First-principles data

[r2SCAN+rVV10] bare W(110), Ga atom (bonded to 3 C, and to 3 W of the surface) of intact adsorbed GaEt3, coverage 0.88 per nm² (remark: at best metastable, as a reacted form is lower): shortest bond length Ga-C = 2.01 Å, longest bond length Ga-C = 2.03 Å, shortest bond length Ga-W (to the surface) = 2.69 Å, longest bond length Ga-W (to the surface) = 2.74 Å, height above the adsorbate-free surface's top heavy atom = 2.2 Å
[r2SCAN+rVV10] Ge(100)-(2×1) with one OH and one H coadsorbed on each dimer in a non-alternating arrangement along the row, Ga atom (in C2H6Ga; bonded to 2 C, and to 2 O of the surface) of the adsorbed product of the step O-H* + GaMe3 → O-GaMe2* + CH4, coverage 0.78 per nm² (remark: the product may have lower forms): shortest bond length Ga-C = 1.95 Å, longest bond length Ga-C = 1.96 Å, shortest bond length Ga-O (to the surface) = 1.86 Å, longest bond length Ga-O (to the surface) = 2.18 Å, height above the adsorbate-free surface's top heavy atom = 1.1 Å